Computed values

Sc2Se3 (P21/m), (010) surface, 13.3 Å film
functional: HISS
ionization potential: 6.54 eV

cesium bromodiiodide (Pnma), (001)-oriented surface, 14.5 Å thick
functional: HISS+SOC
remark: doubtful: it includes the strain energy of another functional's geometry
surface energy: 0.07 J/m²

La4CoTe2 (I4/mmm), (100)-oriented surface, 7.3 Å thick
functional: DFT-r2SCAN
density of states within about 0.2 eV of the Fermi level: 0.926 states/eV per atom

ScAgTe2O8 (Cmmm), (010)-oriented surface, 10.7 Å thick
functional: MACE-MPA-0 (machine-learned potential)
surface energy: 0.15 J/m²

Pt4Cu (R-3m)
functional: DFT-r2SCAN
formation energy: -0.07 eV per atom

Pd2Ag5 (C2/c)
functional: DFT-PBEsol
calculated band gap: 0.00 eV

YInSe3 (P21/m), (100)-oriented surface, 7.0 Å thick
functional: HSE12
electron affinity: 3.32 eV

L12 FePd3 (Pm-3m), substitutional platinum impurity at the iron site (Pt_Fe), 1/8 substitution
functional: HISS
density of states within about 0.4 eV of the Fermi level: 0.322 states/eV per atom
spin polarisation near the Fermi level: -27.29 %
net spin moment of the cell: 33.47 μB
largest spin moment on one atom: 3.878 μB

Pd4Au (Immm), neutral palladium-on-gold antisite (Pd_Au), supercell of 35 atoms
functional: r2SCAN+SOC
density of states within about 0.4 eV of the Fermi level: 1.514 states/eV per atom

MnFe2Al (I4/mmm)
functional: EV93
largest spin moment on one atom: 2.274 μB

MgAgF4 (P21/c), (001) surface, 10.8 Å film
functional: SevenNet-0 (machine-learned potential)
surface energy: 0.39 J/m²

ZrTa2Al4 (I4/mmm)
functional: DFT-PBEsol
density of states within about 0.4 eV of the Fermi level: 0.420 states/eV per atom

Ni5Si2 (Cccm), (110)-oriented surface, 10.0 Å thick
functional: r2SCAN-L
work function: 4.74 eV

ordered LaZnAl0.25In0.75 (Pm)
functional: WC
density of states within about 0.4 eV of the Fermi level: 0.648 states/eV per atom

ordered AgZnAl0.75Ga0.25Te3 (P1)
functional: DFT-PBEsol
mean electron effective mass: 0.08 electron masses

B5N4P (Imm2), substitutional silicon impurity at the nitrogen site (Si_N) (site 2 of 2), 1/20 substitution
functional: DFT-r2SCAN
lattice constant a: 2.696 Å
lattice constant b: 13.70 Å
lattice constant c: 3.894 Å
mean distance from the doped site to its 4 nearest neighbours: 1.858 Å
change in volume per atom: 3.416 %